| compound | case | method | remark | XPS chemical shift of Ru 3d5/2 from the substrate component [eV] | initial-state Ru 3d5/2 chemical shift referenced to the substrate signal [eV] | Ru 3d5/2 core-level shift from the substrate line (final-state part only) [eV] |
|---|---|---|---|---|---|---|
| bare, unpassivated (110) RuAl | surface Ru atom (bonded to 6 Al and 4 Ru, and to O and C of the adsorbate; 0.1 Å above the adsorbate-free surface's top heavy atom; one of 3 alike) beside intact adsorbed tricarbonyl(1,3-cyclohexadiene)ruthenium, coverage 1.00 per nm² | r2SCAN ΔSCF on r2SCAN+rVV10 geometries | its lab check passed, but had no case like this | 0.28 | 0.34 | -0.06 |